Simulation summary

| Compound | Space group | Theory | Computed energy band gap [eV] |
|---|---|---|---|
| K₃Be₂F₇ | C222₁ | r2SCAN+rVV10 | 7.79 |
| TcSeS | F-43m | HSE06 | 0.63 |
| Tl₃CuI₄ | I-43m | HSE06 | 2.28 |
| RhCuGaAl | Cmme | r²SCAN | 0.00 |
| Mg₂TeI₂ | R-3m | HSE06+D3 | 2.35 |
| Na₃NbS₄ | I-42m | HSE06 | 3.38 |
| RaAu₂ | I4₁/amd | r²SCAN | 0.00 |
| Pb₃SI₃Br | P2₁/m | HSE06+D3 | 2.56 |
| La₂GeSe | P4/mmm | r2SCAN+rVV10 | 0.00 |
| ZnBeTe₂ | P-4m2 | HSE06 | 2.53 |
| potassium metagermanate | Cmc2₁ | HSE06 | 4.92 |
| Lu₆(BO₃)₄(CO₃)₂(C₂O₄) | C2/c | r²SCAN | 3.95 |